DFT results

1. 4H-SiC, complex formed by vanadium at the silicon position and phosphorus at the carbon position, 4H polytype, charge +1, spin 1/2, on the quasi-cubic site of C and the quasi-cubic site of Si, about Cs symmetry, nucleus: V with 4 C at 1.89 to 2.40 Å, 1 P at 2.31 Å and 1 Si at 2.63 Å, part of the defect and with the most spin: hybrid DFT (HSE06) spin density integrated over the atom's Voronoi cell 0.980 electrons, integrated s spin density inside the atomic PAW sphere 0.008 electrons, p contribution to the site's PAW-sphere spin magnetisation 0.001 electrons, atomic d spin population ρd (PAW sphere) 0.945 electrons
2. Si, lithium-gold pair (Li_i–Au_Si), charge +1, spin 3/2, about C3v symmetry, nucleus: Au with 4 Si at 2.42 to 2.47 Å and 1 Li at 2.47 Å, part of the defect and with the most spin: r2SCAN on HSE06 geometries (remark: the ground state is unsure) spin density integrated over the atom's Voronoi cell 0.419 electrons
3. monoclinic HfO2 (#14), lanthanum-carbon pair (La_Hf–C_O), charge +2, spin 1/2, on the O site with 3 Hf at a mean 2.08 Å, about C1 symmetry, nucleus: Hf with 7 O at 2.02 to 2.27 Å, 3.21 Å from the atom with the most spin: hybrid DFT (HSE06) spin density integrated over the atom's Voronoi cell 0.014 electrons, integrated s spin density inside the atomic PAW sphere 0.001 electrons, p contribution to the site's PAW-sphere spin magnetisation 0.001 electrons, atomic d spin population ρd (PAW sphere) 0.011 electrons
4. HfZrO4 (Pc), C on O's site next to Si on Hf's site, polar orthorhombic phase, Hf and Zr in alternate (001) planes, charge +1, spin 1/2, on the O site with 2 Hf and 1 Zr at a mean 2.11 Å, about C1 symmetry, nucleus: Hf with 7 O at 2.09 to 2.24 Å, 3.11 Å from the atom with the most spin: hybrid DFT (HSE06) spin density integrated over the atom's Voronoi cell 0.008 electrons, integrated s spin density inside the atomic PAW sphere 0.001 electrons, p contribution to the site's PAW-sphere spin magnetisation 0.001 electrons, atomic d spin population ρd (PAW sphere) 0.008 electrons
5. monoclinic ZrO2 (P21/c), La on Zr's site next to Ta on Zr's site, charge -1, spin 1/2, about C1 symmetry, nucleus: Zr with 7 O at 2.02 to 2.29 Å, 3.96 Å from the atom with the most spin: DD-PBE0 on HSE06 geometries spin density integrated over the atom's Voronoi cell 0.026 electrons
6. GaAs, tellurium-gallium pair (Te_As–Ga_As), charge 0, spin 1/2, about Cs symmetry, nucleus: Te with 4 Ga at 2.67 to 2.77 Å, part of the defect, 3.94 Å from the atom with the most spin: hybrid DFT (HSE06) spin density integrated over the atom's Voronoi cell 0.044 electrons, integrated s spin density inside the atomic PAW sphere 0.003 electrons, p contribution to the site's PAW-sphere spin magnetisation 0.033 electrons, atomic d spin population ρd (PAW sphere) 0.001 electrons
7. GaP, hydrogen-nitrogen pair (H_i–N_P), charge 0, spin 1/2, about C3v symmetry, nucleus: P with 4 Ga at 2.36 Å, 9.97 Å from the atom with the most spin, mean of 3 alike: r2SCAN on HSE06 geometries spin density integrated over the atom's Voronoi cell 0.002 electrons